First-principles data

With HSE06, we obtain for Al on Si's site next to S on O's site in α-quartz SiO2 (P3221) (charge 0, spin 1/2, about C1 symmetry, nucleus: O with 2 Si at 1.59 to 1.62 Å, 3.02 Å from the atom with the most spin) a PAW-sphere p spin population of the atom of 0.022 electrons.

Calculations on La on the Hf site (La_Hf) in o-HfO₂ (Pca2₁, No. 29) (charge +2, spin 3/2, about C1 symmetry, nucleus: O with 3 Hf at 2.08 to 2.30 Å and 1 O at 2.26 Å, 2.79 Å from the atom with the most spin) with HSE06 (remark: a lower, rearranged state exists; the ground state is unsure; the defect's images may have set the spin's place; the electron may be partly the host's own) yield a PAW-sphere p spin population of the atom of 0.417 electrons.

Calculations on Al on Zr's site next to W on Hf's site in HfZrO4 (Pc) (polar orthorhombic phase, Hf and Zr in alternate (001) planes, charge +2, spin 1/2, about C1 symmetry, nucleus: O with 1 W at 1.97 Å and 2 Zr at 2.09 to 2.39 Å, 2.7 Å from the atom with the most spin) with HSE06 yield a PAW-sphere p spin population of the atom of 0.035 electrons.

Calculations on N on the O site complexed with interstitial H (N_O–Hᵢ) in rock-salt MgO (charge -1, spin 1/2, about Cs symmetry, nucleus: O with 1 H at 1.92 Å and 6 Mg at 2.04 to 2.25 Å, 1.92 Å from the atom with the most spin) with HSE06 (remark: this charge is never the stable one) yield a PAW-sphere p spin population of the atom of 0.094 electrons.

With HSE06, we obtain for Li on the Al site complexed with S on the N site (Li_Al–S_N) in wurtzite AlN (charge 0, spin 1/2, about Cs symmetry, nucleus: N with 4 Al at 1.89 to 1.90 Å, 2.88 Å from the atom with the most spin) a PAW-sphere p spin population of the atom of 0.026 electrons.

Calculations on Ga on Al's site next to a vacancy of Al in α-Al2O3 (R-3c) (charge 0, spin 3/2, about C1 symmetry, nucleus: O with 4 Al at 1.86 to 2.07 Å, 5.56 Å from the atom with the most spin) with HSE06 (remark: a state with opposed spins is lower; the ground state is unsure) yield a PAW-sphere p spin population of the atom of 0.130 electrons.

With HSE06, we obtain for N on the O site complexed with interstitial Li (N_O–Liᵢ) in monoclinic Ga₂O₃ (charge +1, spin 1/2, on the O site with 3 Ga at a mean 1.87 Å, about C1 symmetry, nucleus: O with 3 Ga at 1.81 to 1.94 Å, 2.94 Å from the atom with the most spin) a PAW-sphere p spin population of the atom of 0.019 electrons.

With HSE06, we obtain for Ge on the Zr site complexed with Sc on the Zr site (Ge_Zr–Sc_Zr) in monoclinic ZrO₂ (P2₁/c, No. 14) (charge 0, spin 1/2, about C1 symmetry, nucleus: O with 3 Zr at 2.11 to 2.17 Å and 1 O at 2.16 Å, 2.16 Å from the atom with the most spin) (remark: a lower, rearranged state exists) a PAW-sphere p spin population of the atom of 0.364 electrons.

Calculations on Cd on the Ga site complexed with Fe on the Ga site (Cd_Ga–Fe_Ga) in wurtzite GaN (charge -1, spin 5/2, about Cs symmetry, nucleus: N with 1 Fe at 1.90 Å, 2 Ga at 1.90 Å and 1 Cd at 2.19 Å, 1.9 Å from the atom with the most spin) with HSE06 yield a PAW-sphere p spin population of the atom of 0.137 electrons.